Within r2SCAN+D3(BJ), indium(II) sulfide in R-3m, rhombohedral (-3% biaxial strain in the (0001) plane) is found to have a lowest ω_opt(Γ) (< 0 if imaginary) of 48.23 cm⁻¹.

intermetallic TiNi2Al3 in P-3m1, trigonal (on the lattice of CoNi2Al3) was studied in WC, where its electronic DOS in a window of about ±0.2 eV centered on the Fermi energy equals 0.485 states/eV per atom.

Within r²SCAN, rhodium scandium aluminum sulfide (RhSc2AlS6) in R-3, rhombohedral is found to have a conduction-band effective mass of 1.14 mₑ.

Within PBEsol, intermetallic Ru3PtNi2 in P3m1, trigonal is found to have a computed bandgap energy of 0.00 eV.

intermetallic YV2Al4 in I4/mmm, tetragonal (on the lattice of YNb2Al4) was studied in LDA, where its electronic DOS in a window of about ±0.2 eV centered on the Fermi energy equals 0.628 states/eV per atom.

Within PBEsol, Nb5Pb in Cmmm is found to have a density ρ of 10.12 g cm⁻³, a mean nearest-neighbour distance of 2.815 angstrom, a unit-cell parameter a of 4.640 angstrom, a cell length b of 13.75 angstrom, a c lattice constant of 3.456 angstrom and a first-shell ⟨d⟩ at the Nb site of 2.986 angstrom.

Within HISS, vanadium tantalum molybdenum silicide (V2TaMoSi4) in Pmm2, orthorhombic is found to have a cell volume per atom of 13.8 Å^3/atom.

ZrSn3S7Se in P3m1, trigonal was studied in rVV10, where its conduction-band effective mass equals 0.54 mₑ.

Within HSE06+D3(BJ), ordered GaSe0.5S0.5 in R3m, rhombohedral (-1% uniaxial strain along [1-100]) is found to have a lowest ω_opt(Γ) (< 0 if imaginary) of 24.01 cm⁻¹.

LiSi2Sb3 in Imm2, orthorhombic was studied in r²SCAN, where its E_form equals 0.01 eV/atom.

Within LDA, Ga3AlP2Sb2 in P3m1 (+2% uniaxial strain along [11-20]) is found to have an electronic DOS in a window of about ±0.2 eV centered on the Fermi energy of 0.055 states/eV per atom.

Within PET-OMat-S (machine-learned potential), SrLa2 in I4/mmm is found to have a lowest ω_opt(Γ) (< 0 if imaginary) of 61.92 cm⁻¹.